Calculated properties

r2SCAN+rVV10 gives RbTlCdCl6 (space group P312) a cell volume per atom of 31 Å³/atom.
r2SCAN meta-GGA predicts that Y2Pd5Ag (space group Pbam) has a cell volume per atom of 17 Å³/atom.
r2SCAN+rVV10 gives AmS₄Tl₅ (space group C2/m) a cell volume per atom of 29 Å³/atom.
r2SCAN meta-GGA gives Ga₃In₂Mg (space group C2/c) a cell volume per atom of 21 Å³/atom.
r2SCAN meta-GGA gives C₃Mo₂Y₂ (space group C2/m) a cell volume per atom of 15 Å³/atom.
r2SCAN meta-GGA gives GeP₄ (space group P2₁/c) a cell volume per atom of 20 Å³/atom.
r2SCAN meta-GGA gives Ca₂PdSn₂ (space group C2/m) a cell volume per atom of 26 Å³/atom.
r2SCAN meta-GGA predicts that ScTi₂ (space group Pmmn) has a cell volume per atom of 20 Å³/atom.
r2SCAN meta-GGA gives Ce₂OSc₂Si₂ (space group I4/mmm) a cell volume per atom of 21 Å³/atom.
r2SCAN+rVV10 gives Y8GaTe4S3 (space group R-3m) a cell volume per atom of 25 Å³/atom.
r2SCAN meta-GGA gives AgCa₂Pd (space group P2₁/m) a cell volume per atom of 25 Å³/atom.
r2SCAN meta-GGA gives Nb2Ru5ZnB2 (space group P4/mbm) a cell volume per atom of 13 Å³/atom.